DFT results

DFT-PBEsol predicts that CrNb2Ta3C6 (P3m1, trigonal) has a density of states within about 0.4 eV of the Fermi level of 0.405 states/eV per atom, a spin polarisation near the Fermi level of 15.82 % and a largest spin moment on one atom of 1.574 μB.
DFT-HSE06 gives the (11-20) surface of YGaSe2 (R-3m) (10.1 Å film) an ionization energy of 4.22 eV.
PET-OMat-S (machine-learned potential) predicts that Co2DyGe2 (I4/mmm, tetragonal) has a volume of 15.8 Å³ per atom.
SOGGA predicts that Cu at the Mn position (next to 3 Br and 3 Cl) in ordered MnClBr0.5I0.5 (Cm, monoclinic) (1 of 8 replaced) (remark: doubtful: it includes the strain energy of another functional's geometry) has a substitution energy of 1.39 eV.
DFT (LDA) gives Ga4CaO7 (C2/c, monoclinic) a formation energy of -2.47 eV per atom.
DFT-r2SCAN gives Cu4CoSi2S7 (C2) (remark: not the ground state) a computed band gap of 0.55 eV.
DFT-r2SCAN predicts that Hf at the Nb position in eta-carbide Cr3Nb3C (1 of 12 replaced) has a lattice constant a of 11.52 Å, a mean distance from the doped site to its 2 nearest neighbours of 2.224 Å and a change in volume per atom of 0.663 %.
DFT-PBEsol predicts that the AcHO2(100) surface (P21/m, monoclinic) (slab thickness = 4.3 Å) has a surface energy of 0.51 J/m².